Task: estimate the MACE-MPA-0 (machine-learned potential) result for ordered Ag$_2$HgSiTe$_{2.5}$Se$_{1.5}$ [P1].
Answer: Hill shear modulus 11.18 GPa, isotropic Young's modulus in the Voigt–Reuss–Hill (VRH) scheme 30.36 GPa, maximum zone-centre vibrational frequency of the computational cell 351.9 1/cm, enthalpy of mixing ΔH$_{mix}$ from the Pmn21 end members Ag$_2$HgSiTe$_4$ and Ag$_2$HgSiSe$_4$ 8.314 meV atom⁻¹, Poisson's ratio from the Hill-averaged bulk and shear moduli 0.358 and longitudinal wave speed c$_L$ in a polycrystal 2.898 km s⁻¹

Q: What does PET-OMAD-S (machine-learned potential) give for InS$_2$Sc [R3m]?
A: The Hill shear modulus is 27.35 GPa, the isotropic Young's modulus in the Voigt–Reuss–Hill (VRH) scheme is 69.48 GPa, the C11 is 86.55 GPa, the C12 is 27.46 GPa, the C13 is 29.00 GPa and the C33 is 113.0 GPa.

Task: estimate the DFT-PBEsol result for CCsFO$_3$Sr [P-6m2].
Answer: Hill shear modulus 21.21 GPa, isotropic Young's modulus in the Voigt–Reuss–Hill (VRH) scheme 55.37 GPa, C11 81.32 GPa, C12 31.47 GPa and C13 28.73 GPa

Q: What does DFT-PBEsol give for KRbTe [F-43m]?
A: The Hill shear modulus is 6.09 GPa, the isotropic Young's modulus in the Voigt–Reuss–Hill (VRH) scheme is 15.87 GPa, the C11 is 22.36 GPa, the C12 is 8.88 GPa and the C44 is 5.70 GPa.

Task: estimate the SevenNet-l3i5 (machine-learned potential) result for CHfN$_3$Ti$_3$ [P4/mmm].
Answer: Hill shear modulus 152.4 GPa, isotropic Young's modulus in the Voigt–Reuss–Hill (VRH) scheme 384.2 GPa, C11 528.8 GPa, C12 145.3 GPa, C13 144.0 GPa and C33 482.6 GPa

Q: What does PET-OMat-S (machine-learned potential) give for CCr$_2$Ga$_2$Y [P4/mmm]?
A: The Hill shear modulus is 89.62 GPa, the isotropic Young's modulus in the Voigt–Reuss–Hill (VRH) scheme is 219.8 GPa, the C11 is 309.0 GPa, the C12 is 60.93 GPa, the C13 is 69.08 GPa and the C33 is 206.4 GPa.

Task: estimate the MACE-MPA-0 (machine-learned potential) result for Na$_3$O$_4$U [I4/mmm].
Answer: Hill shear modulus 43.46 GPa, isotropic Young's modulus in the Voigt–Reuss–Hill (VRH) scheme 107.3 GPa, C11 173.2 GPa, C12 62.54 GPa, C13 42.30 GPa and C33 60.78 GPa

Task: estimate the PET-OMAD-S (machine-learned potential) result for HfInNbZn [P4mm].
Answer: Hill shear modulus 50.14 GPa, isotropic Young's modulus in the Voigt–Reuss–Hill (VRH) scheme 132.3 GPa, C11 189.5 GPa, C12 74.07 GPa, C13 100.7 GPa and C33 167.9 GPa

Task: estimate the MACE-MPA-0 (machine-learned potential) result for PTiW [Pmmn].
Answer: Hill shear modulus 78.55 GPa, isotropic Young's modulus in the Voigt–Reuss–Hill (VRH) scheme 213.7 GPa, Poisson's ratio from the Hill-averaged bulk and shear moduli 0.361, longitudinal wave speed c$_L$ in a polycrystal 6.101 km s⁻¹, transverse acoustic velocity v$_T$ in polycrystalline form 2.849 km s⁻¹ and Debye temperature from elastic constants 387.0 K

Q: What does MACE-MPA-0 (machine-learned potential) give for Au$_2$PtZn [P4/mmm]?
A: The Hill shear modulus is 40.21 GPa, the isotropic Young's modulus in the Voigt–Reuss–Hill (VRH) scheme is 111.0 GPa, the C11 is 191.6 GPa, the C12 is 135.2 GPa, the C13 is 136.1 GPa and the C33 is 188.8 GPa.

Task: estimate the PET-OMat-S (machine-learned potential) result for Ag$_2$LaY [P4/mmm].
Answer: Hill shear modulus 20.40 GPa, isotropic Young's modulus in the Voigt–Reuss–Hill (VRH) scheme 54.61 GPa, C11 75.77 GPa, C12 44.44 GPa, C13 45.75 GPa and C33 83.91 GPa

Task: estimate the PET-MAD-S 1.6+D3(BJ) (machine-learned potential) result for ordered Ga$_{0.8}$Al$_{0.2}$Sb [R3m].
Answer: Hill shear modulus 28.13 GPa, isotropic Young's modulus in the Voigt–Reuss–Hill (VRH) scheme 71.41 GPa, C11 94.70 GPa, C12 32.70 GPa, C13 27.09 GPa and C33 101.4 GPa

Q: What does PET-MAD-S 1.6 (machine-learned potential) give for Mo4MgGeC2 [P-6m2]?
A: The Hill shear modulus is 81.87 GPa, the isotropic Young's modulus in the Voigt–Reuss–Hill (VRH) scheme is 205.2 GPa, the C11 is 255.6 GPa, the C12 is 71.03 GPa, the C13 is 99.07 GPa and the C33 is 200.4 GPa.

Q: What does PET-OMAD-S (machine-learned potential) give for ordered Cd$_{0.625}$Hg$_{0.125}$Zn$_{0.25}$S [P3m1]?
A: The Hill shear modulus is 18.54 GPa, the isotropic Young's modulus in the Voigt–Reuss–Hill (VRH) scheme is 50.61 GPa, the C11 is 84.78 GPa, the C12 is 50.75 GPa, the C13 is 45.90 GPa and the C33 is 109.1 GPa.

Q: What does SevenNet-l3i5 (machine-learned potential) give for AlF$_6$NaTl$_2$ [Fm-3m]?
A: The Hill shear modulus is 17.00 GPa, the isotropic Young's modulus in the Voigt–Reuss–Hill (VRH) scheme is 44.95 GPa, the C11 is 61.17 GPa, the C12 is 32.67 GPa, the C44 is 19.12 GPa and the Poisson's ratio from the Hill-averaged bulk and shear moduli is 0.322.

Q: What does DFT-PBEsol give for SrSnSSe [Pmm2]?
A: The Hill shear modulus is 22.03 GPa, the isotropic Young's modulus in the Voigt–Reuss–Hill (VRH) scheme is 56.59 GPa, the Poisson's ratio from the Hill-averaged bulk and shear moduli is 0.284, the longitudinal wave speed c$_L$ in a polycrystal is 3.893 km s⁻¹ and the transverse acoustic velocity v$_T$ in polycrystalline form is 2.137 km s⁻¹.